First-principles data

compound & system & theory & remark & result \\
\hline
oxygen vacancy in amorphous In–Ga–Zn–O (In:Ga:Zn = 1:1:2) & 162-atom model no. 1 & HSE06 & a learned potential made the glass; not checked against measurements; corrected for the glass's own relaxation & long-range migration barrier from the deepest site (charge +2) 1.36 eV \\
H interstitial in an amorphous Ga-Zn mixed oxide (Ga:Zn = 2:1 by moles of metal) & 168-atom model no. 4 & DD-PBE0 & a learned potential made the glass; the activation energy is too high, to judge by measurements & long-range migration barrier from the deepest site (charge +1) 1.47 eV \\
an O vacancy in amorphous In-Ga oxide (In:Ga = 1:1) & 180-atom sample no. 4 & HSE06 & a learned potential made the glass; not checked against measurements; corrected for the glass's own relaxation & long-range migration barrier from the deepest site (charge +2) 1.68 eV \\
oxygen vacancy in amorphous In–Ga–Zn–O (In:Ga:Zn = 1:4:1) & 174-atom model no. 5 & HSE06 (relaxed in HSE06) & a learned potential made the glass; not checked against measurements & long-range migration barrier from the deepest site (charge +2) 1.59 eV \\
interstitial H in amorphous In-Ga-Zn oxide (In:Ga:Zn = 5:1:3) & 168-atom sample no. 3 & HSE06 & a learned potential made the glass; the activation energy is too high, to judge by measurements & long-range migration barrier from the deepest site (charge +1) 1.42 eV \\
H interstitial in an amorphous In-Ga mixed oxide (In:Ga = 3:1 by moles of metal) & 180-atom model no. 7 & DD-PBE0 & a learned potential made the glass; the activation energy is too high, to judge by measurements & long-range migration barrier from the deepest site (charge +1) 1.27 eV \\
interstitial hydrogen in amorphous indium gallium zinc oxide (In:Ga:Zn = 5:1:6) & 162-atom model no. 2 & r²SCAN & a learned potential made the glass; the activation energy is too high, to judge by measurements & long-range migration barrier from the deepest site (charge +1) 1.04 eV \\
H interstitial in an amorphous In-Zn mixed oxide (In:Zn = 5:1 by moles of metal) & sample-averaged & HSE06 (relaxed in HSE06) & a learned potential made the glass; the activation energy is too high, to judge by measurements & long-range migration barrier from the deepest site (charge +1) 1.29 eV \\
interstitial hydrogen in amorphous indium gallium zinc oxide (In:Ga:Zn = 1:2:1) & 171-atom model no. 5 & HISS & a learned potential made the glass; the activation energy is too high, to judge by measurements & long-range migration barrier from the deepest site (charge +1) 1.32 eV \\
an O vacancy in amorphous In-Zn oxide (In:Zn = 1:3) & 153-atom sample no. 5 & HISS & a learned potential made the glass; not checked against measurements & long-range migration barrier from the deepest site (charge +2) 1.82 eV \\
oxygen vacancy in amorphous In–Ga–Zn–O (In:Ga:Zn = 1:3:2) & 168-atom model no. 8 & HSE06 & a learned potential made the glass; not checked against measurements & long-range migration barrier from the deepest site (charge +2) 1.65 eV \\
interstitial H in amorphous InGaZnO4 of low density (5.53 g/cm³) & 168-atom sample no. 4 & DD-PBE0 & a learned potential made the glass; the activation energy is too high, to judge by measurements; corrected for the glass's own relaxation & long-range migration barrier from the deepest site (charge +1) 1.35 eV \\